First-principles data

With r2SCAN+rVV10, we obtain for monoclinic bismuth oxyselenide (C2/c, No. 15) an upper limit of the phonon spectrum of 539 cm-1, a highest longitudinal-optic mode frequency at the Brillouin zone centre of 539 cm-1, an arithmetic mean of the phonon frequencies of 193 cm-1, a Debye temperature θ$_D$ from the average phonon frequency of 370 K, a widest phononic band gap of 16 cm-1 and a zero-point vibrational energy (ZPVE) of 35.9 meV atom⁻¹.
Calculations on conduction-band electrons in chalcopyrite-type zinc silicon phosphide with HSE06+SOC yield a thermopower S with 1e+18 carriers/cm³ at 300 K of -419 μV K⁻¹, a thermopower S with 1e+19 carriers/cm³ at 300 K of -239 μV K⁻¹, a thermopower S with 1e+20 carriers/cm³ at 300 K of -119 μV K⁻¹ and a thermopower S with 1e+21 carriers/cm³ at 300 K of -33 μV K⁻¹.
Calculations on monoclinic Gd$_2$GeO$_5$ (P2$_1$/c, No. 14) with r²SCAN yield a phonon free energy at 50 K of 63 meV atom⁻¹, a phonon free energy at 100 K of 61 meV atom⁻¹, a phonon free energy at 200 K of 50 meV atom⁻¹, a phonon free energy at 298 K of 31 meV atom⁻¹, a phonon free energy at 600 K of -63 meV atom⁻¹ and a phonon free energy at 1000 K of -244 meV atom⁻¹.
Calculations on tetragonal MnCuTeO$_6$ (P4$_2$nm, No. 102) with r2SCAN+U yield a net magnetic moment μ of 0.22 μB/atom.
With HSE06+SOC, we obtain for beta′-Mg$_9$Si$_5$ an intrinsic conductivity normalised by the relaxation time τ at 300 K of 0.070 ×10¹⁸ per Ω m s, an intrinsic conductivity normalised by the relaxation time τ at 600 K of 1.1 ×10¹⁸ per Ω m s and an intrinsic conductivity normalised by the relaxation time τ at 900 K of 3.9 ×10¹⁸ per Ω m s.
With HSE06+SOC, we obtain for Ba3CaGe2 (Ibam) an intrinsic carrier density at 300 K of 9.6e+15 per cm³, an intrinsic carrier density at 600 K of 8.3e+17 per cm³ and an intrinsic carrier density at 900 K of 5.7e+18 per cm³.
Calculations on MAB phase manganese aluminum boride (Cmmm, No. 65) (300 K) with r²SCAN yield a cutoff frequency for 50% of the phonon heat transport of 149 cm-1 and a cutoff frequency for 90% of the phonon heat transport of 234 cm-1.
With r²SCAN, we obtain for LiAsF6·H2O (Imma) a position of the strongest infrared absorption band of 630 cm-1, an intensity of the strongest infrared line of 660 km/mol, a total IR intensity of 3525 km/mol and a maximum polar-mode LO frequency ω$_{LO}$ of 3751 cm-1.
Calculations on double perovskite OsFeCa$_2$O$_6$ (300 K) with r2SCAN+U yield a median phonon mean free path for heat conduction of 34 nm, a κ-weighted median phonon speed of 3.3 km s⁻¹ and a median relaxation time τ of the heat carriers of 8.1 ps.
With r²SCAN, we obtain for hexagonal ZrBaGe$_3$O$_9$ (P$\bar{6}$c2, No. 188) a position of the strongest infrared absorption band of 740 cm-1, an intensity of the strongest infrared line of 2912 km/mol, a total IR intensity of 10762 km/mol and a maximum polar-mode LO frequency ω$_{LO}$ of 915 cm-1.
Calculations on hole carriers in monoclinic Ga$_6$Sr$_5$O$_{14}$ (P2$_1$/c, No. 14) with HSE06+SOC (remark: The holes are so heavy that they may hop rather than move in bands, which the calculation assumes) yield a thermopower S with 1e+18 carriers/cm³ at 600 K of 769 μV K⁻¹, a thermopower S with 1e+19 carriers/cm³ at 600 K of 571 μV K⁻¹, a thermopower S with 1e+20 carriers/cm³ at 600 K of 372 μV K⁻¹ and a thermopower S with 1e+21 carriers/cm³ at 600 K of 170 μV K⁻¹.
With r2SCAN+U, we obtain for HfO5SrV (C2/c, No. 15) (remark: without LO-TO splitting) a highest phonon wavenumber at q = 0 (without LO–TO splitting) of 865 cm-1.
With r²SCAN, we obtain for Cu2BeSiS4 (I-42m) a longitudinal e$_{max}$ of 0.07 C/m², a maximum d$_{33}$ over all directions of 0.6 pC/N, a max. piezo charge constant d (shear mode) of 1.8 pC/N, an absolute value of the hydrostatic piezoelectric charge coefficient of 0.0 pC/N, a maximum longitudinal piezoelectric voltage coefficient of 8.2 mV m/N and a max. coupling kt² of 0.0 %.
Calculations on SnB4O7 (Pmn21) with r²SCAN (remark: signs depend on the cell's orientation) yield a r33 Pockels coefficient of 6.34 pm/V, a r42 Pockels coefficient of 6.11 pm/V, a r13 Pockels coefficient of 4.30 pm/V, a r51 Pockels coefficient of 2.34 pm/V and a r23 Pockels coefficient of 0.79 pm/V.
Calculations on rhombohedral Sr$_3$Fe$_2$Se$_6$O$_{18}$ (R$\bar{3}$c, No. 167) (300 K) with r2SCAN+U yield a frequency at 50% cumulative lattice thermal conductivity for 100 nm grains of 43 cm-1 and a frequency at 90% cumulative lattice thermal conductivity for 100 nm grains of 105 cm-1.
With r2SCAN and r2SCAN+rVV10, we obtain for trigonal MoWSeS$_3$ (P3m1, No. 156) an ordinary index of refraction n$_o$ (E ⊥ c) of 3.797 and a refractive index for light polarized along the c axis of 2.416.